First-principles data

Formula & Space group & Case & Method & Remark & Result \\
\hline
SrNi$_2$Ge & R$\bar{3}$m & (11$\bar{2}$0) slab, t$_{film}$ = 6.1 Å & PBEsol & - & specific surface energy 1.29 J/m² \\
lanthanum tantalate (LaTaO$_4$) & Cmc2$_1$ & (110) slab, t$_{film}$ = 11.4 Å & HSE06 & - & specific surface energy 0.87 J/m² \\
Sc2Cu2Bi & P4/mbm & neutral Bi vacancy, 30-atom cell & HSE06 & - & density of states within about 0.4 eV of the Fermi energy 0.411 states/eV per atom \\
CsTi$_5$Se$_8$ & C2/m & As$_\text{Se}$ defect (site 3 of 4), 1-in-16 replacement & PET-OMAD-S (machine-learned potential) & - & substitutional energy 1.20 eV \\
Na$_9$Ta$_2$VTe$_{12}$ & P3m1 & - & r2SCAN & doubtful: the cell and its end members may not have kept one structure & alloy formation enthalpy from the I$\bar{4}$3m parent compounds Na$_3$VTe$_4$ and Na$_3$TaTe$_4$ 0.858 meV atom⁻¹ \\
BeZn3Te4 & I-42m & (100) surface, 11.9 Å film & r2SCAN+D3(BJ) & - & ionisation energy 5.69 eV \\
AlAsSiS & P3m1 & 2D slab, 1-layer-thick film & HSE06+D3 & - & avg. NN distance r$_{NN}$ 2.341 Å; vertical distance between the top and bottom atoms 4.518 Å; lattice parameter a 3.626 Å \\
InRhBr6 & C2 & - & MACE-MPA-0+D3(BJ) (machine-learned potential) & without LO-TO splitting & highest-frequency Γ mode without LO–TO splitting 241 cm⁻¹ \\
TiNiAl$_2$ & P4/mmm & (110) slab, t$_{film}$ = 10.0 Å & PBEsol & - & specific surface energy 1.94 J/m² \\
Mg3Au2In & P4/mmm & (101) surface, 6.3 Å film & HSE06 & - & calculated band gap 0.00 eV \\
SnHg3S4 & P-43m & - & evGW0@PBEsol & - & calculated band gap 0.94 eV \\
YAgSe$_2$ & P$\bar{4}$2$_1$m & (100) slab, t$_{film}$ = 13.2 Å & r2SCAN & - & CBM depth below vacuum 4.37 eV \\
Zr$_3$TaSe$_8$ & R$\bar{3}$m & 2D slab, number of layers: 2 & r2SCAN+rVV10 & - & density of states within about 0.2 eV of the Fermi energy 0.357 states/eV per atom \\
VMo3 & Immm & (010) surface, 4.4 Å film & HSE06 & - & calculated band gap 0.00 eV \\
Sr2GaAl7 & P-4m2 & neutral Al-on-Ga antisite, 40-atom cell, from the pure elements & HSE06 & doubtful: it includes the strain energy of another functional's geometry & formation energy 0.19 eV \\
Co2Al5 & P63/mmc & Cu substituting for Co (6-fold site), 1 in 8 & AM05 & doubtful: it includes the strain energy of another functional's geometry & substitutional energy 1.49 eV \\